Calculated properties

[DFT-PBEsol] LuSc3S4 (space group Pm-3m) (remark: doubtful: it includes the strain energy of another functional's geometry): mixing enthalpy with respect to Fm-3m ScS and Fm-3m LuS = 5.658 meV per atom